Calculated properties

Within harmonic transition-state theory on rev-vdW-DF2, the reaction MoOCl2* → MoOCl* + Cl* on Mo/Si-terminated tetragonal MoSi2(110) (remark: this method missed its lab check on barriers; the saddle has no imaginary mode on a rigid slab) is found to have a decadic logarithm of the forward rate coefficient in s⁻¹ at 200 °C of 11.5, a decadic logarithm of the forward rate coefficient in s⁻¹ at 300 °C of 11.8, a decadic logarithm of the forward rate coefficient in s⁻¹ at 400 °C of 12.0 and a log10 of the site-normalized backward rate constant in s⁻¹ at unit coverages, 300 °C of 11.2. Within harmonic transition-state theory on r²SCAN+rVV10//rev-vdW-DF2, dissociation of adsorbed Al(Me-amd)I2 into adsorbed AlI2 and adsorbed Me-amd on the Al/Co-terminated (110) surface of CoAl (Me-amd: N,N'-dimethylacetamidinate) (remark: the same calculation in rev-vdW-DF2 missed its lab check on barriers; an adsorbate has partly split; the energy of spin polarization is rev-vdW-DF2's; close to its periodic image, so may depend on the cell's size; only an estimate, as no saddle converged; the slab's lower magnetic state isn't used; further bonds break past the saddle) is found to have a decadic logarithm of the forward rate coefficient in s⁻¹ at 200 °C of -18.8, a decadic logarithm of the forward rate coefficient in s⁻¹ at 300 °C of -13.6 and a decadic logarithm of the forward rate coefficient in s⁻¹ at 400 °C of -10.0. the reaction SiClN(CH3)2* → SiN(CH3)2* + Cl* on Si-terminated ZrSi2(021) (axes c < a < b) was studied in harmonic transition-state theory on rev-vdW-DF2 (remark: this method missed its lab check on barriers; the barrier may be too low, as DFT didn't follow the whole path), where its decadic logarithm of the forward rate coefficient in s⁻¹ at 200 °C equals 12.0, its decadic logarithm of the forward rate coefficient in s⁻¹ at 300 °C equals 12.4, its decadic logarithm of the forward rate coefficient in s⁻¹ at 400 °C equals 12.6 and its log10 of the site-normalized backward rate constant in s⁻¹ at unit coverages, 300 °C equals 3.7. the F-transfer step from adsorbed AlH2F to the Ru(0001) surface, AlH2F* → AlH2* + F* was studied in harmonic transition-state theory on rev-vdW-DF2 (remark: this method missed its lab check on barriers), where its decadic logarithm of the forward rate coefficient in s⁻¹ at 200 °C equals -7.4, its decadic logarithm of the forward rate coefficient in s⁻¹ at 300 °C equals -3.9, its decadic logarithm of the forward rate coefficient in s⁻¹ at 400 °C equals -1.4, its log10 of the site-normalized backward rate constant in s⁻¹ at unit coverages, 300 °C equals 11.8 and its common logarithm of the reaction probability per molecule striking the surface from the gas at 300 °C equals 0.0. the reaction N(CH3)2* + N2H4* → HN(CH3)2* + NH2NH* on W(110) was studied in harmonic transition-state theory on RPBE//rev-vdW-DF2, where its lg(kf/s⁻¹) at 200 °C, site-normalised, unit coverages equals 7.9, its lg(kf/s⁻¹) at 300 °C, site-normalised, unit coverages equals 8.7, its lg(kf/s⁻¹) at 400 °C, site-normalised, unit coverages equals 9.3 and its log10 of the site-normalized backward rate constant in s⁻¹ at unit coverages, 300 °C equals 2.9. Within harmonic transition-state theory on optB88-vdW//rev-vdW-DF2, the reaction Cu(hfac)(vtms)* → Cu(vtms)* + hfac* on Al-terminated θ-CuAl2(001) (hfac: hexafluoroacetylacetonate, vtms: vinyltrimethylsilane, SiC5H12) (remark: the same calculation in rev-vdW-DF2 missed its lab check on barriers; the barrier may be too low, as DFT didn't follow the whole path; it probably has a faster way to split) is found to have a decadic logarithm of the forward rate coefficient in s⁻¹ at 200 °C of 11.9, a decadic logarithm of the forward rate coefficient in s⁻¹ at 300 °C of 12.1, a decadic logarithm of the forward rate coefficient in s⁻¹ at 400 °C of 12.2 and a common logarithm of the reaction probability per molecule striking the surface from the gas at 300 °C of 0.0. Within harmonic transition-state theory on rev-vdW-DF2, the reaction HfCl* → Hf* + Cl* on Si-terminated HfSi(210) (axes b < c < a) (remark: this method missed its lab check on barriers) is found to have a decadic logarithm of the forward rate coefficient in s⁻¹ at 200 °C of 0.5, a decadic logarithm of the forward rate coefficient in s⁻¹ at 300 °C of 2.6, a decadic logarithm of the forward rate coefficient in s⁻¹ at 400 °C of 4.1 and a log10 of the site-normalized backward rate constant in s⁻¹ at unit coverages, 300 °C of 10.7. Within harmonic transition-state theory on RPBE//rev-vdW-DF2, the H-transfer step from adsorbed CH3CH2OH to the Ni(111) surface, CH3CH2OH* → CH3CH2O* + H* is found to have a decadic logarithm of the forward rate coefficient in s⁻¹ at 200 °C of 4.5, a decadic logarithm of the forward rate coefficient in s⁻¹ at 300 °C of 6.0, a decadic logarithm of the forward rate coefficient in s⁻¹ at 400 °C of 7.0, a log10 of the site-normalized backward rate constant in s⁻¹ at unit coverages, 300 °C of 3.0 and a common logarithm of the reaction probability per molecule striking the surface from the gas at 300 °C of -11.4. Within harmonic transition-state theory on rev-vdW-DF2, NH3* → NH2* + H* on Mo(321) already carrying 9.0 × 10¹⁴ C adatoms/cm² (lateral cell area: 1.11 nm²) (remark: this method missed its lab check on clean surfaces' barriers; the surface itself rearranges; the search may have missed a lower arrangement of the layer; may include a further rebuilding of the surface) is found to have a decadic logarithm of the forward rate coefficient in s⁻¹ at 200 °C of 4.1, a decadic logarithm of the forward rate coefficient in s⁻¹ at 300 °C of 5.5 and a decadic logarithm of the forward rate coefficient in s⁻¹ at 400 °C of 6.5. Within harmonic transition-state theory on rev-vdW-DF2, WO2F* → WOF* + O* on the Si-terminated tetragonal WSi2(112) surface (remark: this method missed its lab check on barriers; the saddle has no imaginary mode on a rigid slab; the surface itself rearranges; the barrier may be too low, as DFT didn't follow the whole path) is found to have a decadic logarithm of the forward rate coefficient in s⁻¹ at 200 °C of 1.0, a decadic logarithm of the forward rate coefficient in s⁻¹ at 300 °C of 3.0 and a decadic logarithm of the forward rate coefficient in s⁻¹ at 400 °C of 4.5. Within harmonic transition-state theory on optB88-vdW//rev-vdW-DF2, the reaction COOH* → CO2* + H* on Ru/Si-terminated CsCl-type RuSi(110) (remark: the same calculation in rev-vdW-DF2 missed its lab check on barriers) is found to have a decadic logarithm of the forward rate coefficient in s⁻¹ at 200 °C of 3.9, a decadic logarithm of the forward rate coefficient in s⁻¹ at 300 °C of 5.4, a decadic logarithm of the forward rate coefficient in s⁻¹ at 400 °C of 6.6 and a log10 of the site-normalized backward rate constant in s⁻¹ at unit coverages, 300 °C of 2.2. the reaction CH3CH(CH)NC(CH3)NCH(CH2)CH3* + O* → CH3CH(CH)NC(CH3)NCH(CH)CH3* + OH* on Co(0001) was studied in harmonic transition-state theory on rev-vdW-DF2 (remark: this method missed its lab check on barriers; the barrier may be far too high, as the path may not begin at the reactant's lowest pose), where its lg(kf/s⁻¹) at 200 °C, site-normalised, unit coverages equals 0.8, its lg(kf/s⁻¹) at 300 °C, site-normalised, unit coverages equals 3.0, its lg(kf/s⁻¹) at 400 °C, site-normalised, unit coverages equals 4.6 and its log10 of the site-normalized backward rate constant in s⁻¹ at unit coverages, 300 °C equals 3.1. Within harmonic transition-state theory on optB88-vdW//rev-vdW-DF2, COH(a) → CO(a) + H(a) on NiSi(111)-Ni/Si (remark: the same calculation in rev-vdW-DF2 missed its lab check on barriers) is found to have a decadic logarithm of the forward rate coefficient in s⁻¹ at 200 °C of 8.6, a decadic logarithm of the forward rate coefficient in s⁻¹ at 300 °C of 9.2, a decadic logarithm of the forward rate coefficient in s⁻¹ at 400 °C of 9.6 and a log10 of the site-normalized backward rate constant in s⁻¹ at unit coverages, 300 °C of -0.5. Within harmonic transition-state theory on RPBE//rev-vdW-DF2, the reaction SiO* → O* + Si* on Co/Si-terminated CoSi(100) is found to have a decadic logarithm of the forward rate coefficient in s⁻¹ at 200 °C of 7.7, a decadic logarithm of the forward rate coefficient in s⁻¹ at 300 °C of 8.6, a decadic logarithm of the forward rate coefficient in s⁻¹ at 400 °C of 9.3, a log10 of the site-normalized backward rate constant in s⁻¹ at unit coverages, 300 °C of 13.0 and a common logarithm of the reaction probability per molecule striking the surface from the gas at 300 °C of 0.0. Within harmonic transition-state theory on rev-vdW-DF2, Ir(CH2CHCH2)(CO)3* → Ir(CO)3* + CH2CHCH2* on Ir(211) (remark: this method missed its lab check on barriers; it probably has a faster way to split) is found to have a decadic logarithm of the forward rate coefficient in s⁻¹ at 200 °C of 10.8, a decadic logarithm of the forward rate coefficient in s⁻¹ at 300 °C of 11.2, a decadic logarithm of the forward rate coefficient in s⁻¹ at 400 °C of 11.5, a log10 of the site-normalized backward rate constant in s⁻¹ at unit coverages, 300 °C of -11.6 and a common logarithm of the reaction probability per molecule striking the surface from the gas at 300 °C of 0.0. the reaction Si3H8* + Cl* → SiH3SiH2SiH2* + HCl* on Si-terminated C54-TiSi2(111) precovered with 10.3 Cl per nm² (1.36 nm² cell) was studied in harmonic transition-state theory on rev-vdW-DF2 (remark: this method missed its lab check on clean surfaces' barriers; the surface itself rearranges; the layer rearranges into a lower form than its reference; an adsorbed state may be short-lived; it may split as it lands; the layer has a lower arrangement that the search missed; the barrier may be too high, as the path starts above the reactants' lowest state; may include a further rebuilding of the surface), where its lg(kf/s⁻¹) at 200 °C, site-normalised, unit coverages equals -20.3, its lg(kf/s⁻¹) at 300 °C, site-normalised, unit coverages equals -14.9 and its lg(kf/s⁻¹) at 400 °C, site-normalised, unit coverages equals -11.1.